First-principles data

At the PET-MAD-S 1.6 (machine-learned potential) level, Ag2SnSTe2 (space group P3m1) shows a cell volume per atom of 24.5 Å^3/atom.